Computed values

an antiparallel bilayer of PtS2 sliding from AbC AcB to AbC BaC stacking (at +4% biaxial strain, sites lettered from the bottom, anions in capitals) was studied in optB86b-vdW (remark: the same calculation in r2SCAN+rVV10 missed its lab check; sensitive to the choice of valence shells), where its FK-model width of a shear domain boundary equals 3.03 nm.